Computed values

- zincite (ZnO), selenium at the oxygen position, charge +1, spin 1/2, about C1 symmetry, nucleus: O with 4 Zn at 1.92 to 2.00 Å, 3.25 Å from the atom with the most spin: HSE ¹⁷O isotropic hyperfine coupling constant -8.84 MHz, ¹⁷O dipolar hyperfine coupling T (A∥ = a<sub>iso</sub> + 2T) -9.05 MHz, ¹⁷O quadrupole coupling constant -1.17 MHz, electric field gradient asymmetry parameter 0.16, ∫(ρ↑ − ρ↓) dV over the atom's Voronoi cell 0.052 electrons, N<sub>s</sub>↑ − N<sub>s</sub>↓ in the atom's PAW sphere 0.002 electrons
- Σ13 (111) twist grain boundary in fcc Ir: r²SCAN (remark: this method missed its lab check) grain boundary energy 0.920 J/m², interfacial excess volume per unit area 0.13 Å
- beta-Si<sub>3</sub>N<sub>4</sub>, germanium at the nitrogen position, charge +2, spin 1/2, on the N site with 3 Si at a mean 1.73 Å, about C1 symmetry, nucleus: Si with 3 N at 1.68 to 1.70 Å and 1 Ge at 2.35 Å, 2.35 Å from the atom with the most spin: DD-PBE0 on HSE06 geometries (remark: this charge is never the stable one; the isotropic part lacks core polarization) Si-29 contact hyperfine constant -58.8 MHz, axial spin-dipolar term b of the ²⁹Si A-tensor (A∥ = a<sub>iso</sub> + 2b) -18.0 MHz
- the reaction NH3* + O* → NH2* + OH* on Ni/Si-terminated NiSi(111): harmonic transition-state theory on r²SCAN+rVV10//rev-vdW-DF2 (remark: the same calculation in rev-vdW-DF2 missed its lab check on barriers) log10 of the site-normalized forward rate constant in s⁻¹ at unit coverages, 200 °C 6.3, log10 of the site-normalized forward rate constant in s⁻¹ at unit coverages, 300 °C 7.3, log10 of the site-normalized forward rate constant in s⁻¹ at unit coverages, 400 °C 8.0, log10 of the reverse reaction rate per site in s⁻¹ at unit coverages and 300 °C 5.7
- amorphous In-Zn oxide (In:Zn = 1:5), Zn atom (bonded to 4 O; to 5 O without the defect; 2.41 Å from the defect) at interstitial H (charge +1; as a hydroxyl; nearest metals Zn at 2.4 Å, Zn at 2.5 Å, Zn at 2.6 Å, Zn at 2.6 Å and Zn at 2.7 Å): HSE06 on r²SCAN geometries (remark: such values missed their lab check; a learned potential made the glass; includes a lasting rearrangement of the glass) ⁶⁷Zn quadrupolar coupling constant C_Q 18.9 MHz
- Zr (P6<sub>3</sub>/mmc, No. 194), vacancy-mediated ruthenium diffusion, on the Zr sublattice, in a pair with one Zr vacancy: r²SCAN magnetic moment of Ru at the transition state 0.0 μ_B, V<sub>rel</sub> (saddle point) -17.9 Å³, closest Ru-Zr contact in the saddle-point configuration 2.49 Å
- RhAl (Pm-3m), H trapped at a vacancy of Rh, H next to 1 Rh and 4 Al: RPBE on rescaled r²SCAN geometries (remark: not checked against measurements) binding energy of interstitial hydrogen to the vacancy excluding ZPE (positive for attraction) 0.76 eV, zero-point-corrected vacancy binding energy E<sub>bind</sub> of interstitial H (ZPE from r2SCAN, positive when binding is favorable) 0.74 eV
- alpha-quartz SiO<sub>2</sub>, selenium at the oxygen position: DD-RSH-CAM (remark: the carriers may be the host's own; the host's gap may be too wide) trap level E<sub>t</sub> − E<sub>v</sub> (0/-2) 10.04 eV, trap depth E<sub>c</sub> − E<sub>t</sub> (0/-2) 0.88 eV
- clean RuAl(110), surface Al atom (bonded to 6 Ru and 4 Al, and to Cl and Si of the adsorbate; level with the adsorbate-free surface's top heavy atom) beside reacted SiCl2 (split into ClSi (on Al and Ru) and Cl (on Al and Ru)), surface concentration Γ = 1.00 nm⁻²: r²SCAN on r²SCAN+rVV10 geometries (remark: other products may be lower) ground-state Bader charge of Al 1.99 e, Bader charge on Al in the core-hole state, including the charge of the hole 0.59 e
- amorphous HfO2 between W(110) electrodes with 6.2 more O per nm², model's only Hf atom bonded to five O in the amorphous HfO2 in a stack: PBEsol on r²SCAN geometries (remark: atoms' shifts narrowly missed their lab check; one small model of the interface; the stack has a lower, rebuilt form; the shift's zero is unsure by a few tenths of an eV; the frozen core made Hf's shifts 21% too large in test molecules) initial-state Hf 4f binding-energy shift (relative to the mean line 3 to 5.5 Å from the metal in the amorphous HfO2) 0.01 eV
- amorphous Al<sub>2</sub>O<sub>3</sub> with 7.2 OH/nm², inhibitor layer of 1,2,4-triazole (bound by triazole + OH* → C2H2N3* + H2O), lateral cell area: 1.11 nm²: r²SCAN+rVV10 (remark: this method missed its lab check on layers' densities and losses; another form might fill its gaps; one patch of a glass that a learned potential made; sensitive to the site; some protons have moved; the slab has a lower form) saturated surface coverage, with filling stopped when sites run out or the energy gain per further molecule is more than 0.6 eV below that of the first 2.7 molecules per nm²
- the gas-phase reaction PH2Me → PH2 + Me: a collision-limit estimate on ωB97M-V//PBE0-D3(BJ) (remark: not checked against measurements) upper-bound log10 k(p→∞) at 200 °C, with k in s⁻¹ -15.7, upper-bound log10 k(p→∞) at 300 °C, with k in s⁻¹ -9.8, upper-bound log10 k(p→∞) at 400 °C, with k in s⁻¹ -5.7